Computed values

r2SCAN meta-GGA predicts that Ag₂AuCa₈ (space group C2/m) has an elastic constant C46 of -5.6 GPa.

r²SCAN+U predicts that CaF₈MnZn₂ (space group I-4) has a Mn local moment of 4.39 Bohr magnetons.